First-principles data

We ran r²SCAN on a B interstitial defect in α-quartz silica [P3<sub>2</sub>21] (net spin 0 μB at charge +1 and 1 μB at charge 0, in a metastable form at charge +1) (remark: one charge is never the lowest (negative U)) and found that its mass-weighted structural difference ΔQ = (Σ m<sub>i</sub> ΔR_i²)^½ between charge states +1 and 0 is 4.42 amu^½ Å and its ΔR<sub>max</sub> between charge states +1 and 0 is 0.52 Å.

We ran HSE06 ΔSCF on an N atom (bonded to 2 Si at 1.72 Å and 1 Ga at 1.90 Å; 2.8 Å from the defect's centre; 1.2 Å into the amorphous Si3N4 from the interface at the metal face (0001) of Al0.25Ga0.75N) at an N dangling bond (backed by two Si and one Ga) (charge 0; spin moment 1 μB; 1.3 Å into the amorphous Si3N4 from the interface at the metal face (0001) of Al0.25Ga0.75N) in a stack of Al<sub>0.25</sub>Ga<sub>0.75</sub>N capped with Si<sub>3</sub>N<sub>4</sub> on its polar surfaces (remark: atoms' shifts narrowly missed their lab check; one small model of the interface; the mean of any spin-split line; the carrier is trapped on other atoms nearby; includes this model's interface dipole) and found that its ΔE<sub>B</sub>(N 1s) with respect to the mean E<sub>B</sub> inside the Al<sub>0.25</sub>Ga<sub>0.75</sub>N without the defect is -0.51 eV.

When a vacancy of O in ZrSiO4 [I41/amd] (net spin 0 μB at charge +2 and 1 μB at charge +1) is calculated with r²SCAN (remark: one charge is never the lowest (negative U); this method missed its lab check), the (2+/1+) double donor level above the valence band is 2.68 eV and the (2+/1+) double donor level below the conduction band is 2.55 eV.

We ran HSE06//r²SCAN+rVV10 on the reaction 1/2 Cl2(g) → Cl(surface) on Ge(111)-Cl surface with 1.6 nm⁻² of additional adsorbed Cl on top of one Cl per top Ge atom (1.25 nm² cell) (remark: r2SCAN+rVV10 missed its lab check on metals; a rebuilt layer, which a real surface needn't reach) and found that its mean energy of reaction for building up this coverage from zero is -0.30 eV.

When zinc interstitial close to the amorphous Al<sub>2</sub>O<sub>3</sub>/amorphous InGa<sub>3</sub>Zn<sub>2</sub>O<sub>8</sub> interface (4.8 Å into the amorphous Al2O3 from interface 2, bonded to 4 O at charge +2, Fermi level at the VBM of amorphous InGa3Zn2O8, against hcp Zn) is calculated with HSE (remark: one site in one model; a hybrid's energy for a metal is a doubtful reference; not checked against measurements), the ΔE<sub>f</sub>, charge state +2 is -5.98 eV.

When NF<sub>3</sub> on chlorinated rutile TiO<sub>2</sub>(110) (2.6 terminal Cl and 2.6 bridging Cl per nm²) (coverage 0.87 per nm², intact) is calculated with r²SCAN+rVV10 (remark: not checked against measurements; depends on the slab's thickness), the adsorption energy (negative if bound) is -0.50 eV.

When the ligand transfer F* + HI → I* + HF, which hands I to a top Al atom (originally bonded to 2 O and 2 F) on F-terminated α-Al<sub>2</sub>O<sub>3</sub>(0001) (10.2 F/nm²) (1.37 nm² cell) is calculated with rev-vdW-DF2//r²SCAN+rVV10 (remark: r2SCAN+rVV10 missed its lab check on barriers; a lower path may exist; a more strongly bound state lies off this path; the starting site has a lower form), the overall activation energy with desorption included, taken as the largest climb from any state to a later one is 0.52 eV.

When the Be-vacancy pair (Be<sub>B</sub>–Va<sub>N</sub>) in hexagonal boron nitride (at the measured lattice, charge 0, atom: Be with 2 N at 1.56 Å, part of the defect) is calculated with r²SCAN ΔSCF (remark: such values missed their lab check, which had only other elements; functionals differ on Be's initial-state shifts), the initial-state Be 1s binding-energy shift with respect to the Be_B defect with charge -1 is 3.11 eV and the Be 1s XPS shift due to final-state effects (referenced to beryllium substituting for boron in the -1 charge state) is -0.31 eV.

When a freestanding (001)-oriented monoclinic Hf<sub>0.5</sub>Zr<sub>0.5</sub>O<sub>2</sub> (P21/c) thin film with a thickness of 6 cation layers (Hf and Zr in alternate planes, 2×1 cell, bare, doped with 1 Zn for Hf and 1 O vacancy per 53 Å² cell, dopants in the outermost cation layer at the face with the lower vacuum level before doping) is calculated with r²SCAN on r²SCAN+rVV10 geometries (remark: not checked against measurements), the solution energy for uptake of wurtzite ZnO and release of monoclinic HfO<sub>2</sub> is -0.228 eV per Zn and the Δ(ΔE<sub>vac</sub>) on doping (higher minus lower vacuum-level face of the undoped film) is 0.04 eV.

When an ordered monolayer of the phosphonic acid C8H19O3P (R-PO(OH)2 → RPO3H* + ½ H2, R = octyl) on pristine Ni(111) (3.21 molecules per nm², 1 per cell) is calculated with BEEF-vdW on rev-vdW-DF2 geometries (remark: not checked against measurements), the per-molecule reaction energy ΔE<sub>r</sub> (from the uncoated surface and gaseous reactant, ΔE<sub>r</sub> < 0 favorable) is -1.55 eV and the Φ<sub>bare</sub> is 5.28 eV.

When Zn on Mg's site in MgO [Fm-3m] (net spin 1 μB at charge +1 and 0 μB at charge 0) is calculated with HISS (remark: from an extrapolated curve; such values missed their lab check), the Franck–Condon relaxation energy in charge state +1 after a vertical transition from charge state 0 is 0.88 eV and the S<sub>HR</sub> in charge state +1, from the geometry of charge state 0 is 13.

We ran PBE0-D3(BJ)/SMD//B3LYP-D4 on the aqueous Zr(OH)<sub>3</sub>-OZr(OH)<sub>3</sub> + HF reaction (Zr–O cleavage, ZrO<sub>2</sub> cluster model) (6 further explicit waters, etchant at 1 mol/L, a path on which the metal first binds the new group) (remark: this method missed its lab check; includes the metal's uptake of water; the metal may hold too few waters; forms with a further bridge, which can be much lower, were left out) and found that its free energy of intermediate 3 with respect to the isolated reactants at 25 °C (bond not yet cleaved, metal bearing a new group other than water) is -70.3 kJ mol⁻¹ and its relative Gibbs energy of the post-reaction complex (25 °C, separated reactants as zero) is -90.1 kJ mol⁻¹.

When interstitial O paired with Ru substituting for Cu in tetragonal copper dialuminide [I4/mcm] (θ phase structure, 96-site supercell, 3.19 Å apart, sharing 2 host neighbours, O beside 4 Al) is calculated with r²SCAN (remark: not checked against measurements; may not be converged with the k-mesh), the binding energy E<sub>b</sub> (positive values indicate an attractive interaction) is 0.008 eV.

When the Cu-Si pair (Cu<sub>Ga</sub>–Si<sub>As</sub>) in zinc-blende gallium arsenide [F-43m] (in its lowest form at each charge) is calculated with HSE, the relaxation volume in charge state -1 with the Fermi level at the valence band maximum is -6.6 Å^3, the relaxation volume in charge state -1 with the Fermi level at the conduction band minimum is -25.3 Å^3, the gradient of formation energy against tensile biaxial strain, (001) plane, charge -1, p-type limit (E<sub>F</sub> at VBM) is 34 meV/%, the dE_f/dε for uniaxial stress ∥ [110] (ε > 0 in tension, q = -1, E<sub>F</sub> = E<sub>VBM</sub>, min. over orientations) is -28 meV/% and the upper limit over orientations of the formation energy vs. tensile strain slope, uniaxial stress along [110], charge -1, Fermi energy at the valence band edge is 61 meV/%.

When diamond(100)-(2×1), with one H on each dimer atom, after replacing 11.9 H per nm² by Cl (1.01 nm² cell) is calculated with r²SCAN+rVV10, the broken back-bond count per simulation cell is 0.

We ran HSE on the N-Se pair (N<sub>Si</sub>–Se<sub>Si</sub>) in diamond cubic silicon [Fd-3m] (charge 0, spin 1/2, about C3v symmetry, nucleus: Si with 1 N at 1.83 Å and 3 Si at 2.36 to 2.43 Å, 4.62 Å from the atom with the most spin, mean of 3 alike) (remark: the cell is far too small for this state; sensitive to the k-mesh) and found that its atomic spin population (Voronoi partitioning) is 0.020 electrons, its local p-channel spin population (PAW-sphere projection) is 0.003 electrons and its d-orbital spin population in the atom's PAW sphere is 0.001 electrons.